First-principles data

| crystal | symmetry | case | method | remark | substitution energy [eV] |
|---|---|---|---|---|---|
| Co3Si7 | Im-3m | Ga substituting for Si (4-fold site), 1/28 substitution | DFT-HSE06 | doubtful: it includes the strain energy of another functional's geometry | -0.2 |
| beta-GaSe | - | Au substituting for Ga, 1/16 substitution | HSE06+D3(BJ) | doubtful: it includes the strain energy of another functional's geometry | 2.6 |
| Zr3CoSi3 | C2/m | Hf substituting for Zr (7-fold site), 1 in 18 | MACE-MPA-0 (machine-learned potential) | - | 0.2 |
| GaAl4P4As | I-4 | Te substituting for P, 1/16 substitution | PET-OMat-S (machine-learned potential) | - | 0.8 |
| Zr6CoSn2 | P-62m | Hf substituting for Zr (13-fold site), 1/18 substitution | r2SCAN+SOC | doubtful: it includes the strain energy of another functional's geometry | 0.2 |
| InAlS2 | C2/m | I substituting for S (2-fold site), 1 in 16 | r2SCAN+SOC | doubtful: it includes the strain energy of another functional's geometry | 1.1 |
| MgVO3 | Cmcm | In substituting for Mg, 1/6 substitution | DFT-HSE06 | - | 4.8 |
| delafossite CuAlO2 | R-3m | Ir substituting for Al, 1/7 substitution | DFT-PBEsol | - | 6.8 |